- InGaSb2Se2 (space group Pm, No. 6): DFT (LDA) (remark: doubtful: it includes the strain energy of another functional's geometry) energy of mixing from InSbSe and GaSbSe in the Pm structure 8.581 meV/atom